DFT results

HISS predicts that MgPd₅Cd₂ (I4/mmm) has a density of states within about 0.2 eV of the Fermi energy of 0.181 states/eV per atom.

PBEsol+SOC predicts that Co6PtPd (P4/mmm) (+3.6% uniaxial strain along [110]) has a density of states within about 0.2 eV of the Fermi energy of 1.160 states/eV per atom, a maximum site-projected spin moment of 1.786 μB and a magnitude of the largest atomic orbital magnetic moment of 0.087 μB.

TASK gives PbSiGe₂ (Pmm2) (at the lattice parameters of SnSiGe₂) a density of states within about 0.2 eV of the Fermi energy of 0.017 states/eV per atom.

BEEF-vdW predicts that HfZrIr₆B (F4̄3m) (under biaxial strain of -1.5% in the (001) plane) has a density of states within about 0.2 eV of the Fermi energy of 0.392 states/eV per atom.

r2SCAN predicts that Eu₂BiSb₂ (Immm) (2 GPa) has a density of states within about 0.2 eV of the Fermi energy of 1.280 states/eV per atom, a spin polarisation in the vicinity of the Fermi level of 76.09 % and a maximum site-projected spin moment of 6.465 μB.

LDA gives PbMoSe3Te (Pm) a density of states within about 0.2 eV of the Fermi energy of 0.671 states/eV per atom.

AM05 predicts that MgTaO₃ (Cmcm) has a density of states within about 0.2 eV of the Fermi energy of 0.139 states/eV per atom.

LDA (VWN) predicts that Hf₅Ta (P6̄2m) has a density of states within about 0.2 eV of the Fermi energy of 1.295 states/eV per atom.

HSE06 gives HfNb4C5 (R-3m) a density of states within about 0.2 eV of the Fermi energy of 0.195 states/eV per atom.

PBEsol gives Pd5Cu (Cmmm) (+1.5% biaxial strain in the (001) plane, other dimensions held) a density of states within about 0.2 eV of the Fermi energy of 1.411 states/eV per atom and a mean in-plane stress σ∥ (positive = tensile) of 5.728 GPa.

r2SCAN-L predicts that Zr₅S₄ (I4/m) (under biaxial strain of -0.75% in the (001) plane) has a density of states within about 0.2 eV of the Fermi energy of 0.705 states/eV per atom.

r2SCAN+SOC predicts that Ni₃Au₂CuSn₂ (Pm) (+2.4% uniaxial strain parallel to [100]) has a density of states within about 0.2 eV of the Fermi energy of 0.541 states/eV per atom.

PBEsol gives Mn₃Ge (Pm3̄m) (-1.5% uniaxial strain parallel to [001]) a density of states within about 0.2 eV of the Fermi energy of 1.118 states/eV per atom, a mean Fermi speed of 1.884 10⁵ m/s, a spin polarisation in the vicinity of the Fermi level of 61.01 %, a maximum site-projected spin moment of 1.677 μB, a magnetocrystalline anisotropy energy (MAE, easy axis positive) of 0.035 meV/atom and a magnetocrystalline anisotropy energy density (positive for an easy axis) of 0.478 MJ/m³. Experimentally, unstrained Mn3Ge (D0_22, I4/mmm) has a magnetic anisotropy constant of 0.91 MJ/m³ (298 K). Experimentally, unstrained Mn3Ge (hexagonal, P63/mmc) has an ordered moment of 2 μB (for Mn, neutron diffraction).

HSE06+D3(BJ) gives Hf₃Te₂ (I4/mmm) (under biaxial strain of +2.4% in the (001) plane) a density of states within about 0.2 eV of the Fermi energy of 0.356 states/eV per atom, a strain energy of 21.14 meV/atom and a mean in-plane stress σ∥ (positive = tensile) of 5.743 GPa.

AM05 predicts that Zr2WAu (P4/mmm) has a density of states within about 0.2 eV of the Fermi energy of 0.791 states/eV per atom and a mean Fermi speed of 4.170 10⁵ m/s.

optPBE-vdW gives Ti₂ZrSe₅Te (P3m1) (+3% equibiaxial strain in (0001), other strain components zero) (remark: doubtful: the average over energy may be far from the value at the Fermi level itself, and can even change the other way) a density of states within about 0.2 eV of the Fermi energy of 0.279 states/eV per atom.

LDA predicts that Ni₂AuSn (F4̄3m) has a density of states within about 0.2 eV of the Fermi energy of 0.605 states/eV per atom and a mean Fermi speed of 5.952 10⁵ m/s.

PBEsol gives Pd₄In₃Sb (Cmmm) (remark: doubtful) a density of states within about 0.2 eV of the Fermi energy of 0.461 states/eV per atom.

r2SCAN gives Zr₂IrPd₃Si₄ (P4̄m2) a density of states within about 0.2 eV of the Fermi energy of 0.237 states/eV per atom.

SG4 gives BaPd2AsSb (I4/mmm) (+4.5% shear strain between [001] and [110]) a density of states within about 0.2 eV of the Fermi energy of 0.456 states/eV per atom.

r2SCAN+SOC predicts that Ti₃Sn (Pm3̄m) (under biaxial strain of -0.8% in the (001) plane) (remark: doubtful: the average over energy may be far from the value at the Fermi level itself, and can even change the other way) has a density of states within about 0.2 eV of the Fermi energy of 1.216 states/eV per atom.

mTASK predicts that CaPdNiGa₂ (I4̄m2) (2.5 GPa) has a density of states within about 0.2 eV of the Fermi energy of 0.425 states/eV per atom.

LDA gives LuIBr (P2₁/m) a density of states within about 0.2 eV of the Fermi energy of 0.660 states/eV per atom.

r2SCAN-L gives ψ-Au₃In₂ a density of states within about 0.2 eV of the Fermi energy of 0.284 states/eV per atom.

PBEsol predicts that Ti₄PdCu (Cmmm) has a density of states within about 0.2 eV of the Fermi energy of 0.622 states/eV per atom and an energy per atom referenced to the P4/mmm structure of 2.87 meV/atom.

PBEsol predicts that Zr2CoNiSi2 (C2/m) (+1.5% uniaxial strain along [100], other dimensions held) has a density of states within about 0.2 eV of the Fermi energy of 0.582 states/eV per atom, a strain energy of 3.428 meV/atom and a σ_uniaxial (tensile > 0) of 4.866 GPa.

HSE06 gives YZnSn (P63/mmc) (+1% biaxial strain in the (0001) plane) a density of states within about 0.2 eV of the Fermi energy of 0.412 states/eV per atom and a mean in-plane stress σ∥ (positive = tensile) of 1.388 GPa.

r2SCAN gives Ti₂MoSi₂ (P4/mbm) a density of states within about 0.2 eV of the Fermi energy of 0.382 states/eV per atom.

SOGGA11 predicts that FeBr₄ (I4̄2m) has a density of states within about 0.2 eV of the Fermi energy of 0.985 states/eV per atom, a spin polarisation in the vicinity of the Fermi level of 99.97 % and a maximum site-projected spin moment of 3.164 μB.

PBEsol predicts that La₂CuN₃ (Immm) has a density of states within about 0.2 eV of the Fermi energy of 0.715 states/eV per atom and a maximum site-projected spin moment of 0.000 μB.

TM predicts that Zr₃Se₅Te (R3) (under biaxial strain of -4.5% in the (0001) plane) has a density of states within about 0.2 eV of the Fermi energy of 0.176 states/eV per atom.

r2SCAN predicts that Nb2In (I4/mmm) has a density of states within about 0.2 eV of the Fermi energy of 0.736 states/eV per atom, a mean Fermi speed of 3.740 10⁵ m/s, a G_VRH of 72.42 GPa, a Young's modulus (Voigt–Reuss–Hill average) of 185.6 GPa, a single-crystal elastic constant C11 of 214.8 GPa and a single-crystal elastic constant C12 of 136.7 GPa.